At the r2SCAN level, an In atom (neighbours O at 2.10, 2.12, 2.13 and 2.15 Å; nearest metal Ga at 3.08 Å; 2.22 Å from the defect) at an O vacancy holding one H (charge 0; as H on metal; the missing O was bonded to 2 In and 1 Ga; nearest metals In at 1.9 Å, Ga at 2.0 Å, In at 2.2 Å, Zn at 3.9 Å and Zn at 3.9 Å) in amorphous InGaZnO4 with a low mass density of 5.53 g cm⁻³ (remark: not checked against measurements; a learned potential made the glass; this method's Ga and In couplings were 30 to 70% too small in two measured radicals; the isotropic part lacks core polarization; this form is never the stable one in HSE06) shows an A_iso(¹¹⁵In) of 1781 MHz, a principal ¹¹⁵In hyperfine coupling constant of least magnitude of 1718 MHz, a principal ¹¹⁵In hyperfine coupling constant of intermediate magnitude of 1724 MHz and a largest-magnitude principal value of the ¹¹⁵In hyperfine tensor of 1901 MHz.
At the LAK on r2SCAN geometries level, an In atom (neighbours O at 2.06, 2.14, 2.24, 2.24 and 2.63 Å; nearest metal Ga at 3.01 Å; 1.98 Å from the defect) with the most spin in its sphere at an O vacancy (charge +1; the missing O was bonded to 1 In, 1 Ga and 1 Zn; nearest metals Ga at 1.7 Å, In at 2.0 Å, Zn at 2.5 Å, Ga at 3.2 Å and Ga at 3.5 Å) in amorphous phase of In-Ga-Zn-O with 1:4:1 cation stoichiometry (remark: not checked against measurements; a learned potential made the glass; the isotropic part lacks core polarization; this form is never the stable one in HSE06) shows an A_iso(¹¹⁵In) of 1812 MHz, a principal ¹¹⁵In hyperfine coupling constant of least magnitude of 1735 MHz, a principal ¹¹⁵In hyperfine coupling constant of intermediate magnitude of 1737 MHz and a largest-magnitude principal value of the ¹¹⁵In hyperfine tensor of 1965 MHz.
At the r2SCAN level, an In atom (neighbours O at 2.09, 2.14, 2.14, 2.18, 2.19 and 2.47 Å; nearest metal In at 3.24 Å; 4.74 Å from the defect) at an O vacancy holding one H (charge 0; as H on metal; the missing O was bonded to 2 In and 1 Ga; nearest metals In at 2.0 Å, In at 2.1 Å, In at 3.4 Å, In at 3.5 Å and In at 3.7 Å) in amorphous InGaO_x (In/Ga = 3/1) (remark: not checked against measurements; a learned potential made the glass; this method's Ga and In couplings were 30 to 70% too small in two measured radicals; the isotropic part lacks core polarization; this form is never the stable one in HSE06) shows an A_iso(¹¹⁵In) of 60.5 MHz, a principal ¹¹⁵In hyperfine coupling constant of least magnitude of 57.3 MHz, a principal ¹¹⁵In hyperfine coupling constant of intermediate magnitude of 58.1 MHz and a largest-magnitude principal value of the ¹¹⁵In hyperfine tensor of 66.1 MHz.
At the HSE06 on r2SCAN geometries level, an In atom (neighbours O at 2.04, 2.12, 2.16, 2.21 and 2.23 Å; nearest metal Ga at 2.97 Å; 4.86 Å from the defect) at an O vacancy (charge +1; the missing O was bonded to 2 In and 1 Ga; nearest metals Ga at 1.7 Å, In at 1.9 Å, In at 2.7 Å, Ga at 3.1 Å and Ga at 3.2 Å) in amorphous InGaO_x (In/Ga = 1/1) (remark: not checked against measurements; a learned potential made the glass; this method's Ga and In couplings were 30 to 70% too small in two measured radicals; the isotropic part lacks core polarization; this form is never the stable one in HSE06) shows an A_iso(¹¹⁵In) of 59.1 MHz, a principal ¹¹⁵In hyperfine coupling constant of least magnitude of 56.3 MHz, a principal ¹¹⁵In hyperfine coupling constant of intermediate magnitude of 56.5 MHz and a largest-magnitude principal value of the ¹¹⁵In hyperfine tensor of 64.6 MHz.